{"formula": "orthorhombic Na2CdTe2", "sg": "Ibam", "xc": "r²SCAN+rVV10", "formation energy [eV/atom]": -0.86}
{"formula": "orthorhombic aluminum vanadate (AlVO4)", "sg": "Cmcm", "xc": "HSE06", "computed least direct gap [eV]": 4.75}
{"formula": "GaNb7O12", "sg": "P-1", "xc": "r²SCAN", "shear modulus [GPa]": 70, "Young's modulus [GPa]": 183}
{"formula": "Ba2ZrWO6", "sg": "Fm-3m", "xc": "r²SCAN", "magnetic moment [μB/atom]": 0.00}